Computed values

substrate-free HfO₂ film with a thickness of 6 cation layers, cut parallel to the (100) plane of the polar Pca21 crystal, polar axis [001], H₂O-covered surfaces (2 H₂O/25 Å² each); one-shot HSE06 on r2SCAN+rVV10 orbitals and geometries (remark: not checked against measurements); excess energy over the bulk monoclinic (P21/c) polymorph and free H₂O molecules at 0 K 78.6 meV per cation; polymorph energy of the bulk from which the slab was cut, measured from the monoclinic (P21/c) bulk 71.9 meV per cation
a free-standing (001) film of 6 cation layers cut from non-polar orthorhombic (Pbcn) ZrO2, indexed on a 5.0 × 5.6 × 5.2 Å cell, with 2 H2O taken up on each face per 28 Å² cell; r2SCAN+rVV10 (remark: not checked against measurements; the Pbcn crystal isn't quite a minimum; it may have no barrier to the lower form; only metastable); excess energy over the bulk monoclinic (P21/c) polymorph and free H₂O molecules at 0 K 80.4 meV per cation; relative energy (vs. this slab's lowest-energy structure found) 61 meV per cation
substrate-free Hf₀.₅Zr₀.₅O₂ film with a thickness of 8 cation layers, cut parallel to the (110) plane of the polar Pca21 crystal, polar c axis, layer-by-layer Hf/Zr ordering, 3 adsorbed H₂O per face per 37 Å² surface unit cell; PBEsol on r2SCAN+rVV10 geometries (remark: not checked against measurements); excess energy over the bulk monoclinic (P21/c) polymorph and free H₂O molecules at 0 K -63.0 meV per cation; polymorph energy of the bulk from which the slab was cut, measured from the monoclinic (P21/c) bulk 55.8 meV per cation